Simulation summary

## Pt2Te3 (R-3m), substitutional Sn on the Pt site (next to 6 Te), 1 in 16
DFT-r2SCAN results
cell length a: 4.027 angstrom
cell parameter along the c axis: 54.62 angstrom
average distance from the dopant site to its 6 nearest neighbors: 2.898 angstrom
relative change in volume per atom: 3.138 %

## perovskite MoCaO3, substitutional Ta on the Mo site, 1 in 8
DFT-r2SCAN results
cell length a: 5.594 angstrom
b: 7.769 angstrom
cell parameter along the c axis: 5.429 angstrom
average distance from the dopant site to its 6 nearest neighbors: 1.983 angstrom
relative change in volume per atom: 0.537 %

## NbHfLaN3 (P21/m)
DFT-r2SCAN results
cell length a: 5.754 angstrom
b: 3.313 angstrom
cell parameter along the c axis: 8.579 angstrom
mass density: 9.440 g/cm3
mean nearest-neighbour distance: 2.253 angstrom
β (conventional cell): 103.3 °

## UCaLiF8 (I-4), substitutional Ti on the U site, 1 in 4
DFT-PBEsol results
cell length a: 5.182 angstrom
cell parameter along the c axis: 10.67 angstrom
average distance from the dopant site to its 8 nearest neighbors: 2.017 angstrom
relative change in volume per atom: -4.032 %

## wurtzite magnesium telluride (P63mc)
DFT-r2SCAN results
cell length a: 4.577 angstrom
cell parameter along the c axis: 7.455 angstrom
experiment: a = 4.53, c = 7.35 Å (wurtzite)

## Ta2Ba4O9 (P63/m), substitutional Sr on the Ta site, 1 in 4
DFT-r2SCAN results
cell length a: 6.110 angstrom
cell parameter along the c axis: 17.21 angstrom
average distance from the dopant site to its 3 nearest neighbors: 2.432 angstrom
relative change in volume per atom: 4.631 %

## Sr2SiCN4 (C2/m), B substituting for Si, 1 in 4
DFT-r2SCAN results
cell length a: 11.08 angstrom
b: 3.978 angstrom
cell parameter along the c axis: 6.821 angstrom
average distance from the dopant site to its 2 nearest neighbors: 1.334 angstrom
relative change in volume per atom: -0.139 %

## B2 cobalt monosilicide, substitutional In on the Co site, 6.25% In
DFT-PBEsol results
cell length a: 2.796 angstrom
average distance from the dopant site to its 8 nearest neighbors: 2.604 angstrom
relative change in volume per atom: 4.636 %